DFT results

[r²SCAN] CoB in Cmcm: lattice parameter along the a axis = 2.841 Å, b lattice parameter = 7.134 Å, c-axis length = 3.014 Å, ρ = 7.585 g/cm3, mean nearest-neighbor separation = 1.944 Å, mean Co–neighbor distance (7 nearest neighbors) = 2.099 Å [experiment: CoB (Pnma): density 7.25 g/cm³ (single crystal, 291 K, specific gravity)]
[r2SCAN+D3(BJ)] AsTe2 in P21, Bi substituting for Te (site 2 of 4), 1 in 24: lattice parameter along the a axis = 4.414 Å, b lattice parameter = 11.35 Å, c-axis length = 7.603 Å, mean dopant-site bond length (CN = 2) = 2.804 Å, volume change per atom = -1.253 %